Within rev-vdW-DF2, one hafnium atom on free-standing monolayer 1H-TaS₂ with oxygen in place of one sulfur of the upper face (adsorbed from above, 48-atom sheet supercell) is found to have a work function on the side with the atom of 5.19 eV.
substitutional Cu on the Ni site at the Σ3 (111)[11̄0] symmetric tilt grain boundary in NiSi₂ (fluorite structure) (areal solute density 1/0.88 nm⁻²) was studied in DFT-r2SCAN (remark: not checked against measurements), where its solute-induced change in the work of separation per solute atom in the Rice-Wang model, lowest-energy site on either fracture surface (negative = embrittling) equals 0.36 eV, its Δ(2γ_int), solute at its most stable site on either fracture surface equals 0.07 J m-2 and its free-surface segregation energy ΔE_seg^FS in NiSi₂, relative to the solute on a substitutional bulk site, for the most stable site on either fracture surface (negative = segregation favored) equals -0.42 eV.
Within rev-vdW-DF2, the reaction SiH4* → SiH3* + H* on Ni/Si-terminated NiSi(111) precovered with 0.6 iPr-dad per nm² (1.54 nm² cell, iPr-dad: 1,4-diisopropyl-1,4-diazabutadiene) (remark: not checked against measurements) is found to have a surface reaction energy ΔE, each adsorbate in its own cell of -1.24 eV.
Within DFT-r2SCAN, a Zn atom (bonded to 5 O; 3.45 Å from the defect) at an O vacancy holding one H (charge -1; as H on metal; the missing O was bonded to 1 In, 1 Ga and 2 Zn; nearest metals Zn at 1.5 Å, Ga at 1.7 Å, Zn at 2.0 Å, In at 2.6 Å and Ga at 3.5 Å) in a-InGaZnO (In:Ga:Zn = 1:3:6) (remark: such values missed their lab check; a learned potential made the glass; metals trap two of the electrons, and in HSE06 such forms are almost never as stable as charge +1) is found to have a C_Q(⁶⁷Zn) of 13.1 MHz and an asymmetry ηQ of the quadrupole coupling tensor of 0.81.